PdNi3 in Pmm2 / PET-OMat-S (machine-learned potential) / bulk modulus: 187 GPa
TaBiCs4Cl12 in R-3m, +1% (0001) biaxial strain / PW91 (remark: doubtful) / mean electron effective mass: 5.01 m_e
Au5Ag3 in I4/mmm, (110) in-plane biaxial strain of +2%, no out-of-plane cell relaxation / SevenNet-l3i5 (machine-learned potential) / energy relative to the unstrained cell: 10.43 meV/atom / mean in-plane stress, positive in tension: 4.383 GPa
K2YTe2F in Cmmm / DFT-PBEsol / computed smallest direct gap: 1.391 eV
cerussite (PbCO3) in Pnma, +2% biaxial strain in the (001) plane, other dimensions held / DFT-PBE / energy relative to the unstrained cell: 3.061 meV/atom / mean in-plane stress, positive in tension: 2.013 GPa
Ti6C5N in P-3m1 / SevenNet-0 (machine-learned potential) / volume: 10.1 Å³/atom
PdCo6 in P-3m1, -1.5% (0001) biaxial strain / DFT-PBEsol / strain normal to the (0001) plane: 0.965 %
Pt6GeSi2 in P-62m, (0001) in-plane biaxial strain of +2%, no out-of-plane cell relaxation / PET-OMat-S (machine-learned potential) / energy relative to the unstrained cell: 13.13 meV/atom / mean in-plane stress, positive in tension: 6.921 GPa
TiSSe, sheet, -1.5% uniaxial strain in its plane, at right angles to a shortest lattice vector / DFT-PBEsol (remark: doubtful) / work function: 5.42 eV
Al3ScO6 in R3 / PW91 / computed band gap: 5.12 eV
AlGaS3 in R-3 / SevenNet-l3i5 (machine-learned potential) / shear modulus (Hill average): 27.38 GPa / Young's modulus (Hill average): 74.57 GPa / elastic constant C11: 152.6 GPa / elastic constant C12: 77.69 GPa / elastic constant C13: 49.92 GPa / elastic constant C33: 151.8 GPa
Ga2NP in R3m, at 6 GPa / BLYP / density of states within about 0.2 eV of the Fermi level: 0.073 states/eV per atom
Cu2PH in P-6m2, pressure: 6 GPa / TPSS / computed band gap: 0.00 eV
RuLaCa2O6 in R-3 / SevenNet-l3i5 (machine-learned potential) (remark: without LO-TO splitting) / highest zone-center phonon frequency: 659 cm-1
MoNb3Ta2C6 in P3m1, -1% (11-20) biaxial strain / PET-OMat-S (machine-learned potential) / energy relative to the unstrained cell: 3.911 meV/atom / mean in-plane stress, positive in tension: -5.667 GPa
ordered Ge0.9Si0.1 in R3m, +1.2% (0001) biaxial strain / DFT (LDA) / strain normal to the (0001) plane: -0.465 %
In2BPSb2 in P3m1 / DFT-PBE / formation energy: 0.22 eV/atom
VNiBa2O6 in P4/mmm / CHGNet 0.3.0 (machine-learned potential) / elastic constant C44: 57.02 GPa / Poisson's ratio (Hill average): 0.314 / longitudinal speed of sound in a polycrystal: 5.522 km/s / transverse speed of sound in a polycrystal: 2.874 km/s / elastic Debye temperature: 406.9 K
ordered Hf0.4Zr0.6Se2 in C2/m / DFT-PBE / density: 7.053 g/cm³ / mean distance to the nearest neighbour: 2.689 Å / lattice constant a: 12.64 Å / lattice constant b: 5.003 Å / lattice constant c: 12.01 Å / β of the conventional cell: 118.3 °
Ca4P2O in I4/mmm / HSE06@PBE / computed smallest direct gap: 2.433 eV
ordered WSe0.5Te1.5 in P3m1, -0.8% (0001) biaxial strain / rev-vdW-DF2 / strain normal to the (0001) plane: 0.383 %
NbCr3Ta2C6 in Pmmm / DFT-PBEsol (remark: doubtful) / density of states within about 0.4 eV of the Fermi level: 0.538 states/eV per atom
ordered CdSe0.5Te0.5 in P-4m2 / DFT-PBEsol / shear modulus (Hill average): 14.52 GPa / Young's modulus (Hill average): 39.46 GPa / elastic constant C11: 71.21 GPa / elastic constant C12: 28.62 GPa / elastic constant C13: 40.49 GPa
SrPbTe2 in R-3m / DFT-PBE / density: 6.179 g/cm³ / mean distance to the nearest neighbour: 3.321 Å / lattice constant a: 4.706 Å / lattice constant c: 23.12 Å / mean distance from the Sr site to its 6 nearest neighbours: 3.352 Å
K2SeBr6 in Fm-3m, -0.5% uniaxial strain along [110] / PET-OMat-S (machine-learned potential) / energy relative to the unstrained cell: 0.042 meV/atom / uniaxial stress, positive in tension: -0.073 GPa
Pb2ScSbO6 in Imm2, -2.4% (100) biaxial strain / PET-MAD-S 1.6 (machine-learned potential) / energy relative to the unstrained cell: 12.33 meV/atom / mean in-plane stress, positive in tension: -6.357 GPa
ReNaS4 in I4_1/amd / DFT-PBE / hole mass (harmonic mean over directions): 0.674 m_e
ordered W0.5Mo0.5Te2 in P-6m2, +1.5% (0001) biaxial strain / GLLB-SC (remark: doubtful) / hole mass (harmonic mean over directions): 1.297 m_e
Mo4Ti8CN3 in P-3m1 / revPBE / density of states within about 0.4 eV of the Fermi level: 0.891 states/eV per atom
CoPd2Si6 in Immm / MACE-MPA-0 (machine-learned potential) / lowest optical phonon at the zone centre (negative if imaginary): 72.48 cm⁻¹
Y6ScInN8 in C2/m, +3% uniaxial strain along [100] / DFT-r2SCAN / computed band gap: 0.91 eV
LiAlMn4Se8 in F-43m / SevenNet-l3i5 (machine-learned potential) (remark: not the ground state) / volume: 21.8 Å³/atom